First-principles data

At the r²SCAN on r²SCAN+rVV10 geometries level, a free-standing ZrO$_2$ slab (parent phase: non-polar orthorhombic Pbcn, orientation: (110), cation layers: 4) (hkl in the 5.0 × 5.6 × 5.2 Å cell setting, 2 H$_2$O/39 Å² adsorbed on each face) (remark: not checked against measurements; the Pbcn crystal isn't quite a minimum; it may have no barrier to the lower form; sensitive to the arrangement of H; only metastable) shows a magnitude of the vacuum-level step across the film of 0.00 eV. According to r²SCAN on r²SCAN+rVV10 geometries, a freestanding (100)-oriented HfO$_2$ thin film 6 cation layers thick, cut from the ferroelectric orthorhombic Pca2_1 phase (polar axis [001], NH$_3$-covered surfaces (2 NH$_3$/25 Å² each)) (remark: not checked against measurements; it may have no barrier to the lower form; sensitive to the arrangement of H; only metastable) has a magnitude of the vacuum-level step across the film of 0.00 eV.